DFT results

Q: What does PET-OMat-S (machine-learned potential) give for Cd6TeS4Se [Cm]?
A: The formation energy from the elements is -0.59 eV per atom.

Q: What does GGA-PBEsol give for TiMoAlC (titanium molybdenum aluminum carbide) [No. 186]?
A: The formation energy from the elements is -0.57 eV per atom.

Task: estimate the PET-OMat-S (machine-learned potential) result for PdPtAuZn intermetallic [No. 139].
Answer: formation energy from the elements -0.33 eV per atom

Task: estimate the SevenNet-0 (machine-learned potential) result for Ba2AgPd3Zn4 intermetallic [No. 21].
Answer: formation energy from the elements -0.46 eV per atom

Task: estimate the rev-vdW-DF2 result for Mg3Y3AuCu2 [P-62m] (remark: doubtful: it includes the strain energy of another functional's geometry).
Answer: formation energy from the elements -0.39 eV per atom

Task: estimate the r²SCAN result for CuInSTe [Cc].
Answer: formation energy from the elements -0.49 eV per atom

Q: What does MS-PBEl give for ZrMoO5 (zirconium molybdenum oxide) [No. 15] (remark: doubtful: it includes the strain energy of another functional's geometry)?
A: The formation energy from the elements is -2.50 eV per atom.

Q: What does GGA-PBEsol give for GeSb2Se2Te2 [No. 166]?
A: The formation energy from the elements is -0.07 eV per atom.

Q: What does GGA-PBEsol give for Hf2S (hafnium sulfide) [No. 194]?
A: The formation energy from the elements is -1.12 eV per atom.

Task: estimate the GGA-PBEsol result for Na3CaYS4 (sodium calcium yttrium sulfide) [No. 215].
Answer: formation energy from the elements -1.33 eV per atom

Q: What does MACE-MPA-0 (machine-learned potential) give for Co3Pt4Ni intermetallic [No. 139]?
A: The formation energy from the elements is -0.09 eV per atom.

Q: What does LDA give for InGaTe2 (indium gallium telluride) [No. 164] (remark: doubtful: it includes the strain energy of another functional's geometry)?
A: The formation energy from the elements is -0.25 eV per atom.

Task: estimate the MACE-MPA-0+D3(BJ) (machine-learned potential) result for Be2HgZnTeSe3 [Cm].
Answer: formation energy from the elements -0.41 eV per atom

Task: estimate the r²SCAN result for Ni8Sb (nickel antimonide) [No. 139] (remark: doubtful: it includes the strain energy of another functional's geometry).
Answer: formation energy from the elements -0.01 eV per atom

Task: estimate the SevenNet-0 (machine-learned potential) result for SrRuO3 (strontium ruthenium oxide) [No. 166].
Answer: formation energy from the elements -1.77 eV per atom

Q: What does PET-OMat-S (machine-learned potential) give for Co4AsP3S4 [Cm]?
A: The formation energy from the elements is -0.53 eV per atom.